orthorhombic Y3Zn4Si4 (#71); r2SCAN; product λ⟨ω²⟩ of EPC constant and mean square phonon frequency in r2SCAN, with any SOC correction 168 meV²; ω_log (r2SCAN, with any SOC correction) 18.3 meV; Bc(0 K) 0 mT